Within DD-r2SCAN, a substitutional fluorine impurity at the oxygen site complexed with a substitutional indium impurity at the hafnium site in monoclinic hafnium dioxide (ground-state configuration in each charge state) (remark: not checked against measurements) is found to have a lowest of the three principal elastic dipole components, charge -2, Fermi level pinned to the VBM (positive = lattice dilation) of 5.3 eV, an intermediate principal double-force moment of the defect (elastic dipole, positive = expansive), charge -2, Fermi level at the top of the valence band of 9.3 eV and a highest principal component of the elastic dipole tensor, P_max (charge state -2, Fermi level at the valence band maximum, positive for expansion of the host) of 14.7 eV.